Computed values

Formula  Symmetry  System  Method  Remark  Mn impurity formation energy, referenced to bulk Mn and bulk Mo [eV]
Mo2C  Pbcn  Mn on Mo's site  DFT-r2SCAN  not checked against measurements  0.26